- two-dimensional NbOBr$_{2}$ monolayer with the NbOI$_{2}$-type lattice, at +2% biaxial strain, relaxed from a polar start: r2SCAN (remark: not checked against measurements) 2D stress along the metal-oxygen chain axis (positive if tensile) 1.83 N/m, 2D stress along the halogen-bridged axis (positive if tensile) 1.47 N/m